Simulation summary

SCAN run on ScCuCo2S4 in No. 123 finished: electronic density of states near the Fermi level (within about 0.2 eV) = 0.618 states/eV per atom, spin polarization near the Fermi level = -34.04 %, maximum site-projected spin moment = 1.606 μB
PET-OMat-S (machine-learned potential) run on β-silicon nitride in No. 176, +2.25% equibiaxial strain in (0001), other strain components zero finished: strain energy = 18.22 meV atom⁻¹, average in-plane stress (tensile positive) = 11.74 GPa
DFT-PBEsol run on Mo4AlS8 in F-43m, +0.75% biaxial strain in the (001) plane finished: maximum site-projected spin moment = 0.106 μB, strain energy = 0.854 meV atom⁻¹, average in-plane stress (tensile positive) = 1.190 GPa
MACE-MPA-0 (machine-learned potential) run on MgCd3Zn3O7 in Cm finished: bulk modulus = 104 GPa
SevenNet-l3i5 (machine-learned potential) run on TiPdSi2 in No. 26, uniaxial strain ε = -2.4% along [001] (remark: doubtful: it relaxed to a cell whose proportions differ from the given one's by over 8%) finished: mean atomic volume = 15 Å^3/atom
PET-OMAD-S (machine-learned potential) run on ordered Mg0.5Hg0.5Se0.25Te0.75 in No. 42 finished: mean atomic volume = 32 Å^3/atom
DFT-PBE run on GeSc2Se2Te2 in I-4m2, +2.25% uniaxial strain along [100], other dimensions held finished: strain energy = 4.395 meV atom⁻¹, uniaxial stress (tension positive) = 2.453 GPa
DFT-r2SCAN run on SnCdSe2 in No. 166, fixed SnZnSe2 cell finished: electronic density of states near the Fermi level (within about 0.2 eV) = 0.090 states/eV per atom